{"formula": "BaSrMg2In2", "sg": "P-3m1, no. 164", "xc": "DFT-r2SCAN", "remark": "metallic, and in good metals electrons carry most of the heat", "K/μ": 1.34, "longitudinal speed of sound [km/s]": 3.73, "vt [km/s]": 2.28, "mean sound speed [km/s]": 2.52, "θ_Debye [K]": 234, "minimum lattice thermal conductivity [W/m-K]": 0.45}